DFT results

PBEsol gives NaS [P-1] a frequency of the lowest Γ-point optical mode (negative values denote imaginary frequencies) of 109.2 cm⁻¹, an average lattice thermal conductivity at 300 K of 1.831 W/(m·K) and a direction-averaged lattice contribution to the thermal conductivity at 300 K with every element isotopically pure of 1.832 W/(m·K).
r2SCAN+D3(BJ) predicts that cubic K<sub>2</sub>SrOsO<sub>6</sub> [Fm-3m, no. 225] has a mean atomic volume of 15.5 Å³ per atom.